First-principles data

Formula & Space group & System & Functional & Magnetic moment [Bohr magnetons per atom] \\
\hline
UPdSb$_{2}$ & #129 & biaxially strained by +2% in the (001) plane & DFT-HSE06 & 0.00 \\